DFT results

## methylated amorphous SiO2 (a model of SiOCH), with 2.8 Si-CH3 and 1.4 OH per nm², reaction O-H* + Ru(tmm)(CO)3 → O-Ru(CO)3(tmm·H)* (Ru(tmm)(CO)3 = tricarbonyl(trimethylenemethane)ruthenium) at a full inhibitor layer of tris(dimethylamino)(methyl)silane (bound by SiMe(NMe2)3 + H* → SiC5H15N2* + C2H7N; 0.7 per nm²), 1.45 nm² cell, gas at 10 Pa
transition-state theory on rev-vdW-DF2//r2SCAN+rVV10 results
remark: not checked against measurements; one patch of a glass that a learned potential made; the slab may have a lower form; with estimated vibrations
log10 of the forward rate constant from the adsorbed state (s⁻¹) at 250 °C: -4.1

## a-HfO₂ with a surface OH coverage of 6.7 per nm², reaction SiMe3(NEt2) → SiMe3* + NEt2* (SiMe3(NEt2) = (diethylamino)trimethylsilane), at a gas pressure of 10 Pa, in a 1.19 nm² simulation cell
transition-state theory on HSE06-D3(BJ)//r2SCAN+rVV10 results
remark: r2SCAN+rVV10 missed its lab check on sticking probabilities; one patch of a glass that a learned potential made; with estimated vibrations
log10 of the forward rate constant from the adsorbed state (s⁻¹) at 250 °C: -5.2

## bare Pt(111) slab, reaction AcOH → C2H3O2* + H* (by C-H scission; AcOH = acetic acid), at a gas pressure of 10 Pa, in a 1.07 nm² simulation cell
transition-state theory on rev-vdW-DF2//r2SCAN+rVV10 results
remark: this method missed its lab check on sticking probabilities; its electronic state is in doubt; with estimated vibrations
log10 of the forward rate constant from the adsorbed state (s⁻¹) at 250 °C: 3.3

## bare W(110), reaction WCl5 → WCl4* + Cl* at a full inhibitor layer of acetic acid (bound by AcOH → C2H3O2* + ½ H2; 7.4 per nm²), 1.48 nm² cell, gas at 10 Pa
transition-state theory on optB88-vdW//r2SCAN+rVV10 results
remark: not checked against measurements; from a constrained structure, not a true saddle; the adsorbed precursor is ionized, so this holds only at about one per cell; with estimated vibrations
log10 of the forward rate constant from the adsorbed state (s⁻¹) at 400 °C: -27.5

## amorphous TiO₂ surface with OH groups at a density of 4.1 nm⁻², following the adsorption step Ru(DMBD)(CO)₃ → Ru(DMBD)(CO)₂* + CO, reaction Ru(dmbd)(CO)2* + H2 → RuH(CO)2(dmbd·H)* (and then RuC8H12O2 leaves to the gas), at a gas pressure of 10 Pa, in a 1.46 nm² simulation cell
transition-state theory on HSE06-D3(BJ)//r2SCAN+rVV10 results
remark: not checked against measurements; a lower path may exist; one patch of a glass that a learned potential made; the saddle may be that of another motion
log10 of the forward rate constant from the adsorbed state (s⁻¹) at 250 °C: 5.1

## clean (100) surface of TiN, reaction Mo(C6H6)2 → C12H11Mo* + H* (by C-H scission, with the H going to the surface's N), at a gas pressure of 10 Pa, in a 1.16 nm² simulation cell
transition-state theory on rev-vdW-DF2//r2SCAN+rVV10 results
remark: this method missed its lab check on sticking probabilities; with estimated vibrations
log10 of the forward rate constant from the adsorbed state (s⁻¹) at 250 °C: 2.5

## amorphous Si3N4 with 4.3 NH2 and 4.3 NH per nm², reaction N-H* + MoCl5 → N-MoCl4* + HCl at a full inhibitor layer of octylphosphonic acid (bound by OctPO3H2 + NH2* → PC8H18O3* + NH3; 4.3 per nm²), less one molecule per cell,, 1.16 nm² cell, gas at 10 Pa
transition-state theory on HSE06-D3(BJ)//r2SCAN+rVV10 results
remark: not checked against measurements; a higher saddle may lie on the way; from a constrained structure, not a true saddle; its edge-sharing tetrahedra may be unusually reactive; one patch of a glass that a learned potential made; the reference layer relaxed to a lower form; the slab has a lower form; with estimated vibrations
log10 of the forward rate constant from the adsorbed state (s⁻¹) at 400 °C: -14.9

## Cu₂O(100) slab with 5.6 bridge-bonded OH per nm² (native Cu oxide model), reaction Hf(NMe2)4 → Hf(NMe2)3* + NMe2* (Hf(NMe2)4 = tetrakis(dimethylamido)hafnium) at a full inhibitor layer of bis(dimethylamino)dimethylsilane (bound by SiMe2(NMe2)2 + H* → SiC4H12N* + C2H7N; 1.4 per nm²), at a gas pressure of 10 Pa, in a 1.43 nm² simulation cell
transition-state theory on HSE06-D3(BJ)//r2SCAN+rVV10 results
remark: not checked against measurements; from a constrained structure, not a true saddle; with estimated vibrations
log10 of the forward rate constant from the adsorbed state (s⁻¹) at 250 °C: -20.8

## bare Ru(0001) slab, reaction RuO4 → RuO3* + O* at a full inhibitor layer of butanethiol (bound by BuSH → C4H9S* + ½ H2; 5.7 per nm²), at a gas pressure of 10 Pa, in a 1.57 nm² simulation cell
transition-state theory on optB88-vdW//r2SCAN+rVV10 results
remark: not checked against measurements; each molecule is taken to wait as the bound ion; from a constrained structure, not a true saddle; the adsorbed precursor is ionized, so this holds only at about one per cell; the inhibitors move aside, over an unknown barrier; the rate leaves out the wait in a deeper state, so may be far too fast; the top may be a constrained point on the way into the layer; with estimated vibrations
log10 of the forward rate constant from the adsorbed state (s⁻¹) at 250 °C: -1.3

## bare Cu(111) slab, reaction Ru(tmm)(CO)3 → Ru(CO)3* + tmm* (Ru(tmm)(CO)3 = tricarbonyl(trimethylenemethane)ruthenium) at a full inhibitor layer of 1-hexyne (bound by BuCCH → C6H9* + ½ H2; 6.1 per nm²), at a gas pressure of 10 Pa, in a 1.48 nm² simulation cell
transition-state theory on rev-vdW-DF2//r2SCAN+rVV10 results
remark: not checked against measurements; from a constrained structure, not a true saddle; the inhibitors move aside, over an unknown barrier; with estimated vibrations
log10 of the forward rate constant from the adsorbed state (s⁻¹) at 250 °C: -30.5

## wurtzite-type CoO(0001) surface with a bridging OH coverage of 5.7 nm⁻² (model of the native oxide of Co), reaction H2 → H* + H*, at a gas pressure of 10 Pa, in a 1.40 nm² simulation cell
transition-state theory on HSE06-D3(BJ)//r2SCAN+rVV10 results
remark: r2SCAN+rVV10 missed its lab check on barriers; with estimated vibrations
log10 of the forward rate constant from the adsorbed state (s⁻¹) at 250 °C: 7.1

## a-Al₂O₃ with a surface OH coverage of 7.2 per nm², reaction MoCl5 → MoCl4* + Cl* at a full inhibitor layer of HCOOH (bound by HCOOH + OH* → CHO2* + H2O; 4.5 per nm²), less one molecule per cell,, at a gas pressure of 10 Pa, in a 1.11 nm² simulation cell
transition-state theory on HSE06-D3(BJ)//r2SCAN+rVV10 results
remark: not checked against measurements; from a constrained structure, not a true saddle; one patch of a glass that a learned potential made; the slab has a lower form; with estimated vibrations
log10 of the forward rate constant from the adsorbed state (s⁻¹) at 400 °C: -3.5

## bare Mo(110), reaction iPrOH → C3H7O* + H* (by C-H scission; iPrOH = isopropanol), 1.12 nm² cell, gas at 10 Pa
transition-state theory on rev-vdW-DF2//r2SCAN+rVV10 results
remark: this method missed its lab check on sticking probabilities; with estimated vibrations
log10 of the forward rate constant from the adsorbed state (s⁻¹) at 250 °C: 7.8

## amorphous WO₃ with 4.1 OH/nm² (model of the native oxide on W), reaction Hf(NMe2)4 → HfC8H24N4(H2)* (in which the surface's O-H bond parts, with what it took from the surface in brackets; Hf(NMe2)4 = tetrakis(dimethylamido)hafnium) at a full inhibitor layer of trimethoxy(propyl)silane (bound by Si(nPr)(OMe)3 + H* → SiC5H13O2* + CH4O; 2.0 per nm²), less one molecule per cell,, at a gas pressure of 10 Pa, in a 1.46 nm² simulation cell
transition-state theory on HSE06-D3(BJ)//r2SCAN+rVV10 results
remark: not checked against measurements; from a constrained structure, not a true saddle; one patch of a glass that a learned potential made; with estimated vibrations
log10 of the forward rate constant from the adsorbed state (s⁻¹) at 250 °C: -29.1